Computed values

PET-MAD predicts that AcI3 (space group #176) (temperature: 1200) has a mean linear thermal expansion coefficient from 300 to 1200 K by molecular dynamics with a universal interatomic potential of 45.5 ppm/K and a max-to-min spread Δα of the unit-cell axial expansivities between 300 and 1200 K in MD simulations using a universal potential of 76.3 ppm/K.

PET-MAD predicts that Ba2Zn3Si2O9 (space group #146) (temperature: 1200) has a mean linear thermal expansion coefficient from 300 to 1200 K by molecular dynamics with a universal interatomic potential of 11.4 ppm/K.

PET-MAD predicts that Cs2TiW3O12 (space group R-3m) (temperature: 1200) has a mean linear thermal expansion coefficient from 300 to 1200 K by molecular dynamics with a universal interatomic potential of 6.8 ppm/K.

PET-MAD gives TiSi5O12 (space group #82) (temperature: 1200) a mean linear thermal expansion coefficient from 300 to 1200 K by molecular dynamics with a universal interatomic potential of -2.7 ppm/K and a max-to-min spread Δα of the unit-cell axial expansivities between 300 and 1200 K in MD simulations using a universal potential of 2.1 ppm/K.

PET-MAD, by classical dynamics gives AcVO4 (space group #141) (temperature: 1200) a mean linear thermal expansion coefficient from 300 to 1200 K by molecular dynamics with a universal interatomic potential of 0.8 ppm/K.

PET-MAD predicts that MoO3 (space group #173) (temperature: 1200) has a mean linear thermal expansion coefficient from 300 to 1200 K by molecular dynamics with a universal interatomic potential of 9.9 ppm/K and a max-to-min spread Δα of the unit-cell axial expansivities between 300 and 1200 K in MD simulations using a universal potential of 3.0 ppm/K.

PET-MAD predicts that Sc5Mg3Rh2Cd2 (space group #216) (temperature: 1200) has a mean linear thermal expansion coefficient from 300 to 1200 K by molecular dynamics with a universal interatomic potential of 14.3 ppm/K and a max-to-min spread Δα of the unit-cell axial expansivities between 300 and 1200 K in MD simulations using a universal potential of 0.0 ppm/K.